DFT results

At the optB86b-vdW level, ordered Ge1.5Si1.5N4 (Cc) (+2% (100) biaxial strain) shows a computed minimum direct band gap of 2.991 eV.

At the LDA level, the lead zirconium tin oxide Pb2ZrSnO6 (R3m) shows a computed minimum direct band gap of 2.892 eV.

At the PBEsol level, ordered Hg0.5Zn0.5Te (P-4m2) (remark: doubtful: the gap is so narrow that the bands may be crossed or inverted) shows a computed minimum direct band gap of 0.047 eV.

According to HSE06@PBE, Sb4O3S3 (C2) has a computed minimum direct band gap of 2.544 eV.